Pd2AuAgSn4 (P-3m1)
functional: GAM
theoretical energy band gap: 0.00 eV

CaLaAsSe(11-20) slab (R3m), thickness t = 8.6 Å
functional: optB88-vdW
theoretical energy band gap: 0.85 eV

InRhF6 (C2/m)
functional: HSE06+D3
theoretical energy band gap: 3.99 eV

Li3PS3O (Cm)
functional: TASK
theoretical energy band gap: 4.23 eV